{"formula": "freestanding ZrO₂ membrane with (101) faces and 6 cation layers, derived from the tetragonal P42/nmc polymorph", "case": "hkl in the 3.6 × 3.6 × 5.2 Å setting, 1×2 supercell, unpassivated, 2 Al-substituted Zr sites and 1 O vacancy per 91 Å² cell, dopants in the first cation layer from the surface", "xc": "r2SCAN on r2SCAN+rVV10 geometries", "remark": "the same calculation in r2SCAN+rVV10 missed its lab check", "Al segregation energy with respect to the middle of the slab (negative values favor segregation) [eV per Al]": -0.445}